LDA on r²SCAN+rVV10 geometries gives a ferroelectric o-phase (Pca21) ZrO2 (111) layer between two grounded Ru (0001) contacts (6 cation planes thick, hcp Ru strained to fit the film, abrupt single-domain model, polarization counted from cubic fluorite, with 1 O removed for each outermost cation at its top interface, polarized away from the top interface) (remark: not checked against measurements; includes any change in the interface's reconstruction) an uncorrected energy cost of removing oxygen from the stoichiometric interface, with O2 at 0 K as reference of 4.27 eV per O removed.